formula, symmetry, system, functional, remark, result
added oxygen atom in amorphous TiSi, -, "mean over cells, most stable site half filled in equilibrium with ideal triplet O2 gas", PBEsol on rescaled r2SCAN geometries, "not checked against measurements; a site's energy may be too low, if the glass itself settled; a most stable site has a host atom moved to another place, and a lower one may have been missed; a learned potential made the glass", log₁₀(p/bar) of the gas at 25 °C -123.1; log₁₀(p/bar) of the gas at 100 °C -96.5; log₁₀(p/bar) of the gas at 400 °C -49.3
amorphous In-Ga oxide (In:Ga = 3:1), -, "In atom (bonded to 5 O at 2.08 to 2.17 Å), defect-free, quenched sample 4", r2SCAN, "such values missed their lab check, which had only other elements; a learned potential made the glass", ¹¹⁵In quadrupolar coupling constant C_Q 189 MHz; EFG asymmetry parameter η 0.74
electron-impact fragmentation of GeH2Cl2 gas into the cation GeHCl2⁺ and the atomic anion H⁻, -, -, B2GP-PLYP-D3(BJ)//ωB97X-D3(BJ), not checked against measurements, thermochemical threshold E_th(0 K) 10.99 eV
amorphous In-Ga-Zn oxide (In:Ga:Zn = 2:2:1), -, "O atom (of a hydroxyl; neighbours Zn at 1.99 Å (which has 4 O), In at 2.15 Å (6 O); H at 0.986 Å; 0.99 Å from the defect) at interstitial H (charge +1; as a hydroxyl; nearest metals Zn at 2.3 Å, Zn at 2.5 Å, In at 2.7 Å, Ga at 2.9 Å and Ga at 3.0 Å)", HSE06 ΔSCF on r2SCAN geometries, "a learned potential made the glass; includes a lasting rearrangement of the glass; without the cell's charged background, about 0.2 eV higher per unit of positive charge", core-electron binding energy shift ΔCEBE of O 1s from the O mean in the defect-free film 0.67 eV
Ge–N bond scission in Ge(OH)3-NHGe(OH)3 (oxidized Ge nitride surface cluster) by aqueous H2O2 with retention of the O–O bond, -, "3 further explicit waters, etchant at 1 mol/L, associative path", ωB97M-V/SMD//B3LYP-D4, this method missed its lab check, electronic energy ΔE of the product complex referenced to the free reactants -59.5 kJ mol⁻¹
reaction MoHCp(CO)3* + O* → MoHCp(CO)2* + CO2* on Mo(110), -, -, harmonic transition-state theory on optB88-vdW//rev-vdW-DF2, "the same calculation in rev-vdW-DF2 missed its lab check on barriers; only an estimate, as no saddle converged", "log₁₀(k_1/s⁻¹), forward step, per site with θ = 1 for each adsorbed reactant, T = 200 °C -5.0; log₁₀(k_1/s⁻¹), forward step, per site with θ = 1 for each adsorbed reactant, T = 300 °C -1.8; log₁₀(k_1/s⁻¹), forward step, per site with θ = 1 for each adsorbed reactant, T = 400 °C 0.4; 300 °C reverse rate constant per site at unit coverages, log10(k/s⁻¹) 6.4"
gaseous AlF2Br⁺, -, "doublet, cation of: bromodifluoroaluminium", ωB97X-D3(BJ), -, harmonic frequency 1 of 6 (lowest to highest) 93 cm^-1; harmonic frequency 2 of 6 (lowest to highest) 168 cm^-1; harmonic frequency 3 of 6 (lowest to highest) 209 cm^-1; harmonic frequency 4 of 6 (lowest to highest) 334 cm^-1; harmonic frequency 5 of 6 (lowest to highest) 776 cm^-1; harmonic frequency 6 of 6 (lowest to highest) 1086 cm^-1
gas-phase dissociative electron attachment e⁻ + InMeBr2 → InBr2⁻ + CH3, -, -, B2GP-PLYP-D3(BJ)//ωB97X-D3(BJ), not checked against measurements, thermochemical threshold E_th(0 K) -0.80 eV
gas-phase reaction TeH(iBu) → TeH2 + Me2C=CH2, -, -, transition-state theory on PBE0-D3(BJ), not checked against measurements, log10 of the high-pressure-limit rate constant in s⁻¹ at 200 °C -7.8; log10 of the high-pressure-limit rate constant in s⁻¹ at 300 °C -3.8; log10 of the high-pressure-limit rate constant in s⁻¹ at 400 °C -1.0
an isolated pair of neutral H and Cd atoms, -, "lowest electronic state found, relative to the separate atoms", scalar-relativistic ωB97M-V, not checked against measurements, potential energy of interaction with the atoms 0.25 Å apart 633.2 eV; potential energy of interaction with the atoms 0.3 Å apart 431.8 eV; potential energy of interaction with the atoms 0.35 Å apart 300.4 eV; potential energy of interaction with the atoms 0.4 Å apart 212.1 eV; potential energy of interaction with the atoms 0.45 Å apart 152.1 eV; potential energy of interaction with the atoms 0.5 Å apart 110.8 eV
wurtzite GaN, P63mc, "nickel interstitial, charge +1, spin 1/2, about Cs symmetry, nucleus: Ni with 3 N at 1.92 to 1.98 Å and 6 Ga at 2.31 to 2.46 Å, part of the defect and with the most spin", PBEsol on HSE06 geometries, "transition-metal guests' couplings missed their lab check; much of the isotropic part may be the PAW potential's error; the orbital term is left out, and may be large", A_iso(⁶¹Ni) 49.8 MHz
(109)[010] symmetric tilt grain boundary in WSi2 with the C11b structure, -, -, RPBE, not checked against measurements, separation energy 2.94 J/m2